When bulk ZrSiO4 (body-centred tetragonal, I41/amd) is measured, the band gap is 6.5 eV (approximate experimental value). With DFT (LDA), we obtain for the (001) face of reidite (ZrSiO4) (5.2 Å film) a calculated Eg of 4.13 eV.
Calculations on Si5PC2 in Cm (far pair) with DFT-PBE yield a density of electronic states g(E) within roughly 0.4 eV on either side of the Fermi level of 0.180 states/eV per atom and an energy of the pair relative to the two isolated defects of -1.235 eV.
With AM05, we obtain for a neutral Na antisite on the K site in KNaLi2Se2 in P4mm (24-atom cell, from the pure elements) (remark: doubtful: it includes the strain energy of another functional's geometry) a formation energy E_f of 0.19 eV.
Calculations on the (100) surface of InAg3 in I4/mmm (4.2 Å film) with PBE+D4 (remark: doubtful: the k-mesh, or the interpolation on it, may be too coarse) yield a density of electronic states g(E) within roughly 0.2 eV on either side of the Fermi level of 0.308 states/eV per atom.
With MACE-MPA-0+D3(BJ) (machine-learned potential), we obtain for MgZn3O4 in P3m1 a volume of 12.1 Å³/atom.
Calculations on a neutral missing Al atom in Sc3AlN4 in C2/m (32-atom cell, from the pure elements) with DFT-PBE yield a formation energy E_f of 7.30 eV.
Calculations on the (001) face of Cs3HF2 in Immm (19.2 Å film) with HSE06@PBE yield an EA of 0.65 eV.
Calculations on Si2GeC in P-4m2 with MS2 (remark: doubtful: the cell and its end members may not have kept one structure) yield a mixing energy relative to SiC and SiGe in the F-43m structure of 459.4 meV per atom.
Experimentally, undoped GeO2 (rutile, P42/mnm) has an optical gap of 5.35 eV (direct-allowed transition). With HSE06@PBE, we obtain for a Si atom occupying a Ge lattice site in cristobalite-type GeO2 in P41212 (1 in 8) a calculated width of the largest electronic gap close to EF of 5.511 eV and a calculated occupied-unoccupied gap of 5.511 eV.
With DFT-PBEsol, we obtain for WMoS3O in Amm2 (remark: doubtful: the cell and its end members may not have kept one structure) a mixing energy relative to WMoO4 and WMoS4 in the Cmmm structure of 96.11 meV per atom.
With PW91, we obtain for the (0001) face of hexagonal WSi2 in P6222 (6.6 Å film) (remark: doubtful: it includes the strain energy of another functional's geometry) an E_surf of 1.93 J m-2.
Calculations on the (11-20) face of TlInS2-II (7.7 Å film) with DFT-HSE06 yield an EA of 4.22 eV.